DFT results

| Compound | Symmetry | System | Functional | Remark | Result |
|---|---|---|---|---|---|
| monoclinic Ga<sub>2</sub>O<sub>3</sub> | - | Mn<sub>Ga</sub> defect, charge -1, spin 5/2, on the Ga site with 6 O at a mean 2.00 Å, about Cs symmetry, nucleus: Mn with 6 O at 2.06 to 2.25 Å, part of the defect and with the most spin | hybrid DFT (HSE06) | not checked against measurements | quadrupole coupling eQVzz/h of ⁵⁵Mn 25.5 MHz; field-gradient asymmetry η 0.03 |
| GaN | - | Cd<sub>Ga</sub>-Mn<sub>Ga</sub> pair, charge +1, spin 1, about Cs symmetry, nucleus: Mn with 4 N at 1.74 to 1.83 Å, part of the defect and with the most spin | PBEsol on HSE06 geometries | not checked against measurements | quadrupole coupling eQVzz/h of ⁵⁵Mn 12.7 MHz |
| baddeleyite (ZrO<sub>2</sub>) | - | Mn<sub>Zr</sub> defect, charge +2, spin 1/2, about C1 symmetry, nucleus: Mn with 6 O at 1.84 to 2.00 Å, part of the defect and with the most spin | hybrid DFT (HSE06) | not checked against measurements; the ground state is unsure; may be spin-contaminated | quadrupole coupling eQVzz/h of ⁵⁵Mn 26.6 MHz; field-gradient asymmetry η 0.36 |
| zinc-blende Si<sub>0.5</sub>Ge<sub>0.5</sub> | No. 216 | Mn<sub>Si</sub> defect, an ordered alloy, charge -2, spin 5/2, about Td symmetry, nucleus: Mn with 4 Ge at 2.46 Å, part of the defect and with the most spin | PBEsol on HSE06 geometries | not checked against measurements | quadrupole coupling eQVzz/h of ⁵⁵Mn 0.00 MHz |